DFT results

Formula, System, Functional, Remark, Result
clean Cu(111), "C atom (bonded to 3 H and N; one of 4 alike) of intact adsorbed SiH2(NMe2)2, adsorbed at an areal density of 1.14/nm²", r2SCAN ΔSCF on r2SCAN+rVV10 geometries, not checked against measurements, "initial-state part of the C 1s shift (relative to C bonded to 3 H and N in gaseous SiH2(NMe2)2, after adding the adsorbate-free surface's work function) 1.32 eV"
(101) face of alpha-cristobalite SiO₂ carrying 4.9 hydroxyls per square nanometre as single silanols, "C atom (in C2H6OSSb; bonded to 2 H, O and C) of the adsorbed product of the step O-Sb(OEt)2* + H2S → O-Sb(OEt)(SH)* + EtOH (earlier: Sb(OEt)3 binds at O-H and loses OEt as EtOH), adsorbed at an areal density of 0.61/nm²", r2SCAN ΔSCF on r2SCAN+rVV10 geometries, not checked against measurements; the product may have lower forms, "initial-state part of the C 1s shift (relative to C bonded to 2 H, O and C in gaseous Sb(OEt)3) 0.72 eV"
bare TiN (100) substrate, "C atom (bonded to 3 H and N; one of 6 alike) of intact adsorbed SiH(NMe2)3, adsorbed at an areal density of 0.86/nm²", r2SCAN ΔSCF on r2SCAN+rVV10 geometries, not checked against measurements, "initial-state part of the C 1s shift (relative to C bonded to 3 H and N in gaseous SiH(NMe2)3, after adding the adsorbate-free surface's work function) 0.25 eV"
bare C54-phase TiSi₂(001), "C atom (bonded to N and 3 C; one of 2 alike) of intact adsorbed SiH2(NHtBu)2, adsorbed at an areal density of 0.64/nm²", r2SCAN ΔSCF on r2SCAN+rVV10 geometries, "not checked against measurements; the thin slab distorts; the surface is metastable, as it has a lower form; at best metastable, as a reacted form is lower", "initial-state part of the C 1s shift (relative to C bonded to N and 3 C in gaseous SiH2(NHtBu)2, after adding the adsorbate-free surface's work function) 0.85 eV"